Formula  System  Method  Remark  Result
a free-standing (-101) film of 4 cation layers cut from monoclinic (P21/c) ZrO2  bare  r2SCAN+rVV10  not checked against measurements; the film left that phase as it relaxed, and what it became depends on the search  mean Bader charge of the cations in cation layer 1, counted inward from the surface and averaged over the two faces 2.60 e; mean Bader charge of the cations in cation layer 2, counted inward from the surface and averaged over the two faces 2.66 e
a free-standing (111) film of 5 cation layers cut from monoclinic (P21/c) HfO2  with 4 × (O replaced by 2 F) on each face per 49 Å² cell  r2SCAN+rVV10  not checked against measurements  mean Bader charge of the cations in cation layer 1, counted inward from the surface and averaged over the two faces 2.73 e; mean Bader charge of the cations in cation layer 2, counted inward from the surface and averaged over the two faces 2.65 e; mean Bader charge of the cations in cation layer 3, counted inward from the surface and averaged over the two faces 2.65 e
polar o-phase (Pca21) Hf0.5Zr0.5O2 (111) film with 3 layers of metal ions and vacuum on both sides  polar axis c, Hf and Zr in alternate planes, bare  r2SCAN+rVV10  not checked against measurements  ⟨q_Bader⟩ of cations in cation layer 1 (numbered from the surface that P points to) 2.64 e; ⟨q_Bader⟩ of cations in cation layer 2 (numbered from the surface that P points to) 2.68 e; ⟨q_Bader⟩ of cations in cation layer 3 (numbered from the surface that P points to) 2.64 e